{"formula": "CsGeHgRbSe4", "sg": "I-4, no. 82", "xc": "r²SCAN", "m_h* (harmonic average over directions) [m_e]": 0.957, "maximum zone-centre phonon frequency ω_max of the modelled cell [cm-1]": 261.4}
{"formula": "half-Heusler AsIrTi", "xc": "AM05", "m_h* (harmonic average over directions) [m_e]": 0.394}
{"formula": "Cu4K3O4Rb", "sg": "Imm2, no. 44", "xc": "HSE12s", "remark": "doubtful", "m_h* (harmonic average over directions) [m_e]": 0.963}
{"formula": "NaLiH6PtO6", "sg": "P3", "xc": "GGA-PBEsol", "remark": "doubtful", "m_h* (harmonic average over directions) [m_e]": 2.949}
{"formula": "InPS3Se", "sg": "P1, no. 1", "xc": "revTPSS", "m_h* (harmonic average over directions) [m_e]": 0.806}
{"formula": "CaCdV2O7", "sg": "C2", "xc": "GGA-PBEsol", "remark": "doubtful", "m_h* (harmonic average over directions) [m_e]": 3.080}
{"formula": "Pb4Cd2SeTe5", "sg": "P3m1", "xc": "r²SCAN", "m_h* (harmonic average over directions) [m_e]": 0.420}
{"formula": "Al2CuLiSe4", "sg": "I-4, no. 82", "xc": "GGA-PBEsol", "m_h* (harmonic average over directions) [m_e]": 0.581, "shear modulus (VRH average) [GPa]": 22.69, "polycrystalline Young's modulus (Hill) [GPa]": 59.83, "elastic modulus C11 [GPa]": 73.80, "elastic modulus C12 [GPa]": 42.98}
{"formula": "Se3Sr4Te", "sg": "R-3m, no. 166", "xc": "r2SCAN+D4", "m_h* (harmonic average over directions) [m_e]": 0.571}
{"formula": "Ba4Po3S", "sg": "Pm-3m, no. 221", "xc": "MGGAC", "m_h* (harmonic average over directions) [m_e]": 0.437}
{"formula": "FInMoO4", "sg": "C2/m, no. 12", "xc": "GGA-PBEsol", "remark": "doubtful", "m_h* (harmonic average over directions) [m_e]": 4.017}
{"formula": "Al2GaNP2", "sg": "Imm2, no. 44", "xc": "mBEEF", "m_h* (harmonic average over directions) [m_e]": 0.364}